Task: estimate the r2SCAN+U result for Cs3MnCl5 in I4/mcm.
Answer: shear modulus 8 GPa and Young's modulus 19 GPa

Task: estimate the DFT-r2SCAN result for MnGe in P63/mmc.
Answer: shear modulus 43 GPa and Young's modulus 111 GPa

Task: estimate the r2SCAN+U result for Mn2TiO5 in Cc.
Answer: shear modulus 57 GPa and Young's modulus 155 GPa

Task: estimate the DFT-r2SCAN result for Cs5AgS2 in P21/c.
Answer: shear modulus 5 GPa and Young's modulus 12 GPa

Q: What does DFT-r2SCAN give for Ca2MgBe6Al3P9 in P63?
A: The shear modulus is 53 GPa and the Young's modulus is 129 GPa.

Task: estimate the DFT-r2SCAN result for rhombohedral AlF3.
Answer: shear modulus 70 GPa and Young's modulus 140 GPa

Task: estimate the r2SCAN+rVV10 result for Ba2Sr4PbBiON in Pmmm.
Answer: shear modulus 35 GPa and Young's modulus 83 GPa

Q: What does r2SCAN+rVV10 give for Cu2OF2 in Fddd?
A: The shear modulus is 16 GPa and the Young's modulus is 42 GPa.

Task: estimate the DFT-PBEsol result for Mo3Mn2C in R3.
Answer: shear modulus 100 GPa and Young's modulus 262 GPa

Task: estimate the DFT-r2SCAN result for Cr3IrS6 in R-3.
Answer: shear modulus 59 GPa and Young's modulus 145 GPa

Q: What does DFT-r2SCAN give for ZrCrSi in P-62m?
A: The shear modulus is 102 GPa and the Young's modulus is 246 GPa.

Q: What does r2SCAN+rVV10 give for Bi2B9S9 in P-1 (spin-restricted)?
A: The shear modulus is 26.7 GPa and the Young's modulus is 66.1 GPa.

Task: estimate the r2SCAN+U result for MnSi2O5 in C2/c.
Answer: shear modulus 72 GPa and Young's modulus 187 GPa

Task: estimate the DFT-r2SCAN result for Ni3CuAl3Si5 in R3m.
Answer: shear modulus 79 GPa and Young's modulus 201 GPa

Q: What does r2SCAN+U+rVV10 give for MnFeGeO4 in Pnma?
A: The shear modulus is 48 GPa and the Young's modulus is 127 GPa.

Task: estimate the DFT-r2SCAN result for Na2Hf4V3N9 in C2/m.
Answer: shear modulus 158 GPa and Young's modulus 374 GPa

Q: What does DFT-r2SCAN give for Ba2Sr(BO3)2 in C2/m?
A: The shear modulus is 34 GPa and the Young's modulus is 90 GPa.

Task: estimate the DFT-r2SCAN result for Tl3GaSb4 in P-43m.
Answer: shear modulus 20 GPa and Young's modulus 51 GPa

Q: What does DFT-r2SCAN give for Sr3InRuO6 in R-3c?
A: The shear modulus is 57 GPa and the Young's modulus is 147 GPa.

Q: What does DFT-r2SCAN give for LuFe10Ge2 in Immm?
A: The shear modulus is 74 GPa and the Young's modulus is 189 GPa.

Task: estimate the r2SCAN+U result for V10Si3O16 in R-3m.
Answer: shear modulus 101 GPa and Young's modulus 257 GPa

Task: estimate the DFT-PBEsol result for Ni4SbAs3 in Pmmn.
Answer: shear modulus 52 GPa and Young's modulus 139 GPa

Q: What does DFT-r2SCAN give for VCo4Be20Al5 in I-4?
A: The shear modulus is 152.4 GPa and the Young's modulus is 343 GPa.

Q: What does DFT-r2SCAN give for ZnHf2O5 in Cmcm?
A: The shear modulus is 59 GPa and the Young's modulus is 157 GPa.